[r2SCAN] monoclinic Ag2Ba4O (P21/m): calculated band gap = 0.0 eV
[HSE06] Sr3SnI2 (C2/m): calculated band gap = 0.7 eV
[HSE06] monoclinic V2O5·3H2O (C2): calculated band gap = 3.7 eV
[r2SCAN] orthorhombic Al3YC3 (Pnma): calculated band gap = 0.4 eV
[r²SCANh] monoclinic HfRb2Te3 (P21/c): calculated band gap = 1.0 eV
[HSE06] monoclinic Sr5NaGeSe5 (Cm): calculated band gap = 2.0 eV
[DD-r²SCANH with spin-orbit coupling] BiBAsO3(BO3) (P213): calculated band gap = 5.8 eV
[DD-r²SCANH with spin-orbit coupling] cubic ZnRa2TeO6 (Fm-3m): calculated band gap = 3.1 eV